First-principles data

r2SCAN predicts that Sc2Zn5Al in Amm2 has a bulk modulus of 86 GPa.